Simulation summary

compound & space group & case & method & remark & substitutional energy [eV] \\
\hline
Li$_{2}$ZrWO$_{6}$ & R3 & vanadium incorporated on the W sublattice, substitution level 1/4 & DFT-PBEsol & - & 2.3 \\
ZnIn2S4 & I41/amd & Cu substituting for Zn, 1 in 4 & PET-OMat-S (machine-learned potential) & - & 1.4 \\
CuAu-type NaBi & - & Cd incorporated on the Bi sublattice (CdBi), substitution level 1/16 & LAK & doubtful: it includes the strain energy of another functional's geometry & 0.2 \\
Ti$_{5}$Ga$_{4}$ & P6$_{3}$/mcm & Pb incorporated on the Ga sublattice (PbGa) (9-fold site), substitution level 1/16 & PET-MAD-S 1.6 (machine-learned potential) & - & 0.8 \\
LaCuOSe & P4/nmm & Zr substituting for La, 1 in 8 & DFT-PBEsol & - & 2.2 \\
γ-Ge3N4 & Fd-3m & Al substituting for Ge (4-fold site), 1 in 12 & DFT-r2SCAN & doubtful: it includes the strain energy of another functional's geometry & -1.1 \\
calcite-type NaNO$_{3}$ & - & Zn incorporated on the Na sublattice (ZnNa), substitution level 1/8 & PET-OMat-S (machine-learned potential) & - & 2.5 \\
rock-salt BaS & Fm-3m & As substituting for S, 1 in 16 & DFT-PBEsol & doubtful & 3.2 \\
Sc2In2AlGaN6 & Pmm2 & Sn substituting for In (site 2 of 2), 1 in 4 & SevenNet-0 (machine-learned potential) & - & 0.9 \\
HfZrGe2O8 & I-4 & P substituting for O (site 1 of 2), 1 in 16 & DFT-PBEsol & doubtful & 6.9 \\
HfTiCl8 & P2 & Zr substituting for Ti, 1 in 4 & r2SCAN+rVV10 & doubtful: it includes the strain energy of another functional's geometry & -1.3 \\
Si$_{3}$C & P$\bar{4}$m2 & As incorporated on the Si sublattice (AsSi) (next to 2 C), +1.2% biaxial strain in the (001) plane, 1/24 doping & DFT-PBEsol & - & 1.1 \\
alpha-Sn & Fd$\bar{3}$m & substitutional Si impurity (SiSn), substitution level 1/32 & PET-OMat-S (machine-learned potential) & - & 0.5 \\
GaAl$_{3}$N$_{4}$ & Pmc2$_{1}$ & Zn incorporated on the Al sublattice (ZnAl) (site 1 of 3), substitution level 1/12 & DFT-PBE & - & 4.5 \\
TaSiC$_{2}$ & P3m1 & As incorporated on the C sublattice (AsC) (next to 4 Ta), substitution level 1/16 & DFT-PBEsol & - & 1.4 \\
ZrNCl & - & Se incorporated on the Cl sublattice (SeCl) in a sheet, substitution level 1/8 & MACE-MPA-0 (machine-learned potential) & - & 2.2 \\
Sc$_{2}$GaAlO$_{6}$ & R3 & Sn incorporated on the Ga sublattice (SnGa), substitution level 1/4 & DFT-r2SCAN & - & 3.0 \\
D022 NbAl3 & I4/mmm & V substituting for Nb, 1 in 9 & DFT-PBEsol & - & 0.7 \\
Mg$_{6}$AlSn & P$\bar{6}$m2 & Cd incorporated on the Mg sublattice (CdMg) (site 2 of 2), substitution level 1/18 & DFT-PBE & - & 0.0 \\
BaSrF$_{4}$ & R$\bar{3}$m & Ca incorporated on the Sr sublattice (CaSr), substitution level 1/4 & DFT-PBE & - & 0.3 \\
C54 TiSi$_{2}$ & - & Mo incorporated on the Ti sublattice (MoTi), substitution level 1/12 & DFT-PBEsol & - & 0.2 \\
Mo$_{4}$Se$_{5}$Te$_{3}$ & P3m1 & S incorporated on the Se sublattice (SSe) (site 2 of 5), substitution level 1/15 & DFT-PBEsol & doubtful: it includes the strain energy of another functional's geometry & -0.6 \\
NbMo$_{3}$As$_{4}$ & Pm & Ge incorporated on the As sublattice (GeAs) (site 1 of 4), (001) biaxial strain ε$_{∥}$ = -1% (ordered-cell indexing), 1 of 16 sublattice sites & r2SCAN+D3(BJ)-ATM & doubtful: it includes the strain energy of another functional's geometry & 0.6 \\
HfGeO$_{4}$ & C2/c & vanadium incorporated on the Hf sublattice, substitution level 1/4 & DFT-PBE & doubtful & 5.4 \\